{"formula": "fragmentation of surface-bound SiHN(C(CH3)(NCH(CH3)2))(CH(CH3)2) into surface-bound SiN(C(CH3)(NCH(CH3)2))(CH(CH3)2) and one H adatom on silicon-terminated CoSi2(111)", "xc": "harmonic transition-state theory on RPBE//rev-vdW-DF2", "log10(kf/s⁻¹) at 200 °C": 7.7, "log10(kf/s⁻¹) at 300 °C": 8.6, "log10(kf/s⁻¹) at 400 °C": 9.2, "log10(k_rev/s⁻¹) at 300 °C, per site at unit coverages": 0.9}
{"formula": "adsorbed BCl + adsorbed H → adsorbed HCl + adsorbed B over Ru(0001)", "xc": "harmonic transition-state theory on r2SCAN+rVV10//rev-vdW-DF2", "remark": "the same calculation in rev-vdW-DF2 missed its lab check on barriers; only an estimate, as no saddle converged", "lg(kf/s⁻¹) at 200 °C, site-normalised, unit coverages": -8.5, "lg(kf/s⁻¹) at 300 °C, site-normalised, unit coverages": -4.6, "lg(kf/s⁻¹) at 400 °C, site-normalised, unit coverages": -1.8, "log10(k_rev/s⁻¹) at 300 °C, per site at unit coverages": 9.1}
{"formula": "the reaction CC(O)CO* → CC(C)O* + O* on Mo(111)", "xc": "harmonic transition-state theory on r2SCAN+rVV10//rev-vdW-DF2", "remark": "the same calculation in rev-vdW-DF2 missed its lab check on barriers", "log10(kf/s⁻¹) at 200 °C": 3.7, "log10(kf/s⁻¹) at 300 °C": 5.4, "log10(kf/s⁻¹) at 400 °C": 6.6, "log10(k_rev/s⁻¹) at 300 °C, per site at unit coverages": -2.9}
{"formula": "surface step NbF5* + SiH3* → NbF4* + SiH3F* on the silicon-terminated (10-12) face of NbSi2", "xc": "harmonic transition-state theory on optB88-vdW//rev-vdW-DF2", "remark": "the same calculation in rev-vdW-DF2 missed its lab check on barriers; the saddle is only one stage's, and another may be higher; a lower path, on which other bonds change too, may exist; DFT didn't follow the whole path", "lg(kf/s⁻¹) at 200 °C, site-normalised, unit coverages": 4.2, "lg(kf/s⁻¹) at 300 °C, site-normalised, unit coverages": 5.8, "lg(kf/s⁻¹) at 400 °C, site-normalised, unit coverages": 6.9, "log10(k_rev/s⁻¹) at 300 °C, per site at unit coverages": 0.7}
{"formula": "MoO2Br2* + SiCl3* → MoO2Br* + SiBrCl3* step on the (112) surface of tetragonal MoSi2 with Si termination", "xc": "harmonic transition-state theory on r2SCAN+rVV10//rev-vdW-DF2", "remark": "the same calculation in rev-vdW-DF2 missed its lab check on barriers; further bonds break past the saddle", "lg(kf/s⁻¹) at 200 °C, site-normalised, unit coverages": 2.5, "lg(kf/s⁻¹) at 300 °C, site-normalised, unit coverages": 4.3, "lg(kf/s⁻¹) at 400 °C, site-normalised, unit coverages": 5.5}
{"formula": "*Ti(NH2)I4 → *Ti(NH)I4 + *H on the N/Ti-terminated TiN(100) facet", "xc": "harmonic transition-state theory on optB88-vdW//rev-vdW-DF2", "remark": "the same calculation in rev-vdW-DF2 missed its lab check on barriers", "log10(kf/s⁻¹) at 200 °C": 0.9, "log10(kf/s⁻¹) at 300 °C": 3.0, "log10(kf/s⁻¹) at 400 °C": 4.5, "log10(k_rev/s⁻¹) at 300 °C, per site at unit coverages": 6.8}
{"formula": "decomposition of adsorbed Ir(acac)(CO) to adsorbed Ir(CO) and adsorbed acetylacetonate on the (111) surface of iridium", "case": "acac: acetylacetonate", "xc": "harmonic transition-state theory on r2SCAN+rVV10//rev-vdW-DF2", "remark": "the same calculation in rev-vdW-DF2 missed its lab check on barriers; the saddle has no imaginary mode on a rigid slab", "log10(kf/s⁻¹) at 200 °C": 6.0, "log10(kf/s⁻¹) at 300 °C": 7.1, "log10(kf/s⁻¹) at 400 °C": 7.9, "log10(k_rev/s⁻¹) at 300 °C, per site at unit coverages": 10.4}
{"formula": "reaction Me-amd* + HI* → HMe-amd* + I* on Cu(111)", "case": "HMe-amd: N,N'-dimethylacetamidine, Me-amd: N,N'-dimethylacetamidinate", "xc": "harmonic transition-state theory on r2SCAN+rVV10//rev-vdW-DF2", "remark": "the same calculation in rev-vdW-DF2 missed its lab check on barriers; probably too high; no saddle, as the path falls straight to the products", "lg(kf/s⁻¹) at 200 °C, site-normalised, unit coverages": 13.0, "lg(kf/s⁻¹) at 300 °C, site-normalised, unit coverages": 13.1, "lg(kf/s⁻¹) at 400 °C, site-normalised, unit coverages": 13.1, "log10(k_rev/s⁻¹) at 300 °C, per site at unit coverages": 0.0}
{"formula": "the reaction Ti(CH2)* → Ti* + CH2* on Al-terminated γ-TiAl(110)", "xc": "harmonic transition-state theory on rev-vdW-DF2", "remark": "this method missed its lab check on barriers; the saddle has no imaginary mode on a rigid slab; the barrier may be too low, as DFT didn't follow the whole path", "log10(kf/s⁻¹) at 200 °C": 2.7, "log10(kf/s⁻¹) at 300 °C": 4.5, "log10(kf/s⁻¹) at 400 °C": 5.8, "log10(k_rev/s⁻¹) at 300 °C, per site at unit coverages": 7.1}
{"formula": "the reaction H2* → 2 H* on Al/Ni-terminated NiAl(110) precovered with 12.8 Al per nm²", "case": "0.94 nm² cell", "xc": "harmonic transition-state theory on RPBE//rev-vdW-DF2", "log10(kf/s⁻¹) at 200 °C": -0.4, "log10(kf/s⁻¹) at 300 °C": 1.3, "log10(kf/s⁻¹) at 400 °C": 2.5, "log10(k_rev/s⁻¹) at 300 °C, per site at unit coverages": 4.7, "log10 of the reaction probability per incident gas molecule at 300 °C": -10.7}
{"formula": "COOH(ads) → CO2(ads) + H(ads) on the Rh(211) surface", "xc": "harmonic transition-state theory on r2SCAN+rVV10//rev-vdW-DF2", "remark": "the same calculation in rev-vdW-DF2 missed its lab check on barriers; the slab's lower magnetic state isn't used", "log10(kf/s⁻¹) at 200 °C": 5.9, "log10(kf/s⁻¹) at 300 °C": 7.2, "log10(kf/s⁻¹) at 400 °C": 8.2, "log10(k_rev/s⁻¹) at 300 °C, per site at unit coverages": 2.5}
{"formula": "N(CH3)2* → CH3NCH2* + H* on the Si-terminated tetragonal WSi2(112) surface", "xc": "harmonic transition-state theory on optB88-vdW//rev-vdW-DF2", "remark": "the same calculation in rev-vdW-DF2 missed its lab check on barriers", "log10(kf/s⁻¹) at 200 °C": 1.0, "log10(kf/s⁻¹) at 300 °C": 3.0, "log10(kf/s⁻¹) at 400 °C": 4.3}
{"formula": "reaction cyclo[C(CH)CCHCHCH]* → cyclo[CCCHCHCH]* + CH* on Al/Sc-terminated Al3Sc(111)", "xc": "harmonic transition-state theory on rev-vdW-DF2", "remark": "this method missed its lab check on barriers", "log10(kf/s⁻¹) at 200 °C": 1.0, "log10(kf/s⁻¹) at 300 °C": 3.0, "log10(kf/s⁻¹) at 400 °C": 4.5, "log10(k_rev/s⁻¹) at 300 °C, per site at unit coverages": 4.0}
{"formula": "CNH2(ads) → CNH(ads) + H(ads) on the W(110) surface", "xc": "harmonic transition-state theory on rev-vdW-DF2", "remark": "this method missed its lab check on barriers", "log10(kf/s⁻¹) at 200 °C": 3.2, "log10(kf/s⁻¹) at 300 °C": 5.1, "log10(kf/s⁻¹) at 400 °C": 6.4, "log10(k_rev/s⁻¹) at 300 °C, per site at unit coverages": -1.4}
{"formula": "reaction cyclo[CH(SiH2)CHCHCHCH]* → cyclo[CH(SiH)CHCHCHCH]* + H* on Ni/Si-terminated NiSi(010) (axes b < a < c)", "xc": "harmonic transition-state theory on optB88-vdW//rev-vdW-DF2", "remark": "the same calculation in rev-vdW-DF2 missed its lab check on barriers", "log10(kf/s⁻¹) at 200 °C": 10.6, "log10(kf/s⁻¹) at 300 °C": 11.1, "log10(kf/s⁻¹) at 400 °C": 11.4, "log10(k_rev/s⁻¹) at 300 °C, per site at unit coverages": 8.7}
{"formula": "the reaction CCCCC* → CCC* + C2* on Al/Rh-terminated RhAl(110)", "xc": "harmonic transition-state theory on optB88-vdW//rev-vdW-DF2", "remark": "the same calculation in rev-vdW-DF2 missed its lab check on barriers", "log10(kf/s⁻¹) at 200 °C": -6.3, "log10(kf/s⁻¹) at 300 °C": -3.0, "log10(kf/s⁻¹) at 400 °C": -0.8, "log10(k_rev/s⁻¹) at 300 °C, per site at unit coverages": 1.4}
{"formula": "splitting of surface-bound HI into adsorbed hydrogen and iodine atoms on Al-terminated CuAl2(001) in the θ phase", "xc": "harmonic transition-state theory on optB88-vdW//rev-vdW-DF2", "remark": "the same calculation in rev-vdW-DF2 missed its lab check on barriers", "log10(kf/s⁻¹) at 200 °C": 12.3, "log10(kf/s⁻¹) at 300 °C": 12.3, "log10(kf/s⁻¹) at 400 °C": 12.3, "log10(k_rev/s⁻¹) at 300 °C, per site at unit coverages": -0.5, "log10 of the reaction probability per incident gas molecule at 300 °C": -0.1}
{"formula": "SiH3SiH2SiH2* → SiH2SiH2* + SiH3* on Si-terminated Mo5Si3(110)", "xc": "harmonic transition-state theory on r2SCAN+rVV10//rev-vdW-DF2", "remark": "the same calculation in rev-vdW-DF2 missed its lab check on barriers; a bond is so stretched that an adsorbate may be little more than its pieces", "log10(kf/s⁻¹) at 200 °C": 8.5, "log10(kf/s⁻¹) at 300 °C": 9.2, "log10(kf/s⁻¹) at 400 °C": 9.7}
{"formula": "CH3CH2CH3* → CH3CHCH3* + H* on C49 TiSi2(021) (Si-terminated, a < c < b setting)", "xc": "harmonic transition-state theory on r2SCAN+rVV10//rev-vdW-DF2", "remark": "the same calculation in rev-vdW-DF2 missed its lab check on barriers", "log10(kf/s⁻¹) at 200 °C": -1.3, "log10(kf/s⁻¹) at 300 °C": 1.0, "log10(kf/s⁻¹) at 400 °C": 2.7, "log10(k_rev/s⁻¹) at 300 °C, per site at unit coverages": -2.7, "log10 of the reaction probability per incident gas molecule at 300 °C": -11.7}
{"formula": "elementary step MoOCl* + * → MoO* + Cl* on Mo3Si(110) with Si termination", "xc": "harmonic transition-state theory on rev-vdW-DF2", "remark": "this method missed its lab check on barriers", "log10(kf/s⁻¹) at 200 °C": 3.1, "log10(kf/s⁻¹) at 300 °C": 4.7, "log10(kf/s⁻¹) at 400 °C": 5.9, "log10(k_rev/s⁻¹) at 300 °C, per site at unit coverages": 10.2}